the gas-phase oxidative addition Ru(CH2CHCH2)2 + NH3 → RuH(CH2CHCH2)2(NH2) | ωB97X-D3(BJ) | first reactant's Hirshfeld charge on ruthenium 0.36 e | reacting N-H bond distance in reactant 2 1.01 Å | Mayer bond order in reactant 2 of the N–H bond involved in the reaction 1.00 | Hirshfeld charge of the nitrogen atom in the second reactant -0.33 e
oxidative addition RuH2(PF3)3(g) + N2H4(g) → RuH2(NH2)2(PF3)3(g) | ωB97X-D3(BJ) | first reactant's Hirshfeld charge on ruthenium 0.06 e | reactive nitrogen–nitrogen bond length in the second reactant 1.42 Å | second-reactant N–N Mayer bond order for the bond that reacts 1.08 | q_Hirshfeld(N) at the reaction site in reactant 2 -0.23 e